Computed values

According to LAK on r2SCAN geometries, an In atom (bonded to 5 O; 3.11 Å from the defect) at interstitial H (charge -1; as a hydroxyl; nearest metals In at 2.3 Å, In at 2.7 Å, In at 2.7 Å, In at 2.8 Å and In at 3.1 Å) in amorphous In2O3 (remark: such values missed their lab check, which had only other elements; a learned potential made the glass; it may ionize in a larger cell; metals trap two of the electrons, and in HSE06 such forms are almost never as stable as charge +1; includes a lasting rearrangement of the glass) has a ¹¹⁵In quadrupolar coupling constant C_Q of 109 MHz.

At the r2SCAN meta-GGA level, an In atom (bonded to 6 O; 3.25 Å from the defect) at an O vacancy holding one H (charge +1; as H on metal; the missing O was bonded to 4 In; nearest metals In at 2.0 Å, In at 2.4 Å, In at 2.5 Å, In at 2.7 Å and Zn at 3.1 Å) in amorphous In-Zn oxide (In:Zn = 5:1) (remark: such values missed their lab check, which had only other elements; a learned potential made the glass) shows a ¹¹⁵In quadrupolar coupling constant C_Q of -64 MHz and an asymmetry parameter of the nuclear quadrupole interaction of 0.76.

At the HSE06 on r2SCAN geometries level, an In atom (bonded to 7 O; to 6 O without the defect; 3.56 Å from the defect) at an O vacancy with one H 3.2 Å away (charge -1; as H on metal; the missing O was bonded to 3 In and 1 Ga; the metals nearest to the vacant site are Ga at 1.7 Å, In at 1.8 Å, In at 2.5 Å, Ga at 3.6 Å and Ga at 3.7 Å) in In-Ga-O in the amorphous phase (In:Ga at. ratio 1:1) (remark: such values missed their lab check, which had only other elements; a learned potential made the glass; metals trap two of the electrons, and in HSE06 such forms are almost never as stable as charge +1) shows a ¹¹⁵In quadrupolar coupling constant C_Q of 231 MHz.

At the HSE06 on r2SCAN geometries level, an In atom (bonded to 6 O; 3.88 Å from the defect) at interstitial H (charge -1; as H on metal; nearest metals Ga at 1.6 Å, In at 2.3 Å, Zn at 2.7 Å, In at 2.8 Å and In at 3.3 Å) in amorphous phase of In-Ga-Zn-O with 3:2:1 cation stoichiometry (remark: such values missed their lab check, which had only other elements; a learned potential made the glass; usually not the lowest form at this charge) shows a ¹¹⁵In quadrupolar coupling constant C_Q of -309 MHz.

At the HSE06 on r2SCAN geometries level, an In atom (bonded to 6 O; 3.41 Å from the defect) at interstitial H (charge +1; as a hydroxyl; nearest metals Zn at 2.2 Å, Zn at 2.5 Å, In at 2.6 Å, In at 2.6 Å and In at 2.8 Å) in In-Zn-O in the amorphous phase (In:Zn at. ratio 1:2) (remark: such values missed their lab check, which had only other elements; a learned potential made the glass; the sign means little, as η is near 1) shows a ¹¹⁵In quadrupolar coupling constant C_Q of 140 MHz.

At the r2SCAN meta-GGA level, an In atom (bonded to 4 O; to 5 O without the defect; 2.21 Å from the defect) at an O vacancy (charge 0; the missing O was bonded to 3 In; nearest metals In at 1.4 Å, In at 2.1 Å, In at 2.2 Å, Ga at 3.1 Å and Zn at 3.3 Å) in amorphous phase of In-Ga-Zn-O with 2:3:1 cation stoichiometry (remark: such values missed their lab check, which had only other elements; a learned potential made the glass) shows a ¹¹⁵In quadrupolar coupling constant C_Q of 124 MHz and an asymmetry parameter of the nuclear quadrupole interaction of 0.71.

According to r2SCAN meta-GGA, an In atom (bonded to 6 O at 2.10 to 2.46 Å) in amorphous phase of In-Ga-Zn-O with 1:1:4 cation stoichiometry (sample 5, generated by quenching, no defect introduced) (remark: such values missed their lab check, which had only other elements; a learned potential made the glass) has a ¹¹⁵In quadrupolar coupling constant C_Q of 204 MHz and an asymmetry parameter of the nuclear quadrupole interaction of 0.75.

According to LAK on r2SCAN geometries, an In atom (neighbours O at 2.04, 2.04, 2.06 and 2.06 Å; nearest metal Ga at 3.16 Å; 2.24 Å from the defect) at an O vacancy (charge +2; the missing O was bonded to 2 In and 2 Zn; nearest metals Zn at 2.2 Å, In at 2.2 Å, Zn at 2.6 Å, In at 2.6 Å and Ga at 3.3 Å) in amorphous In-Ga-Zn oxide (In:Ga:Zn = 5:1:6) (remark: such values missed their lab check, which had only other elements; a learned potential made the glass) has a ¹¹⁵In quadrupolar coupling constant C_Q of -73 MHz and an asymmetry parameter of the nuclear quadrupole interaction of 0.28.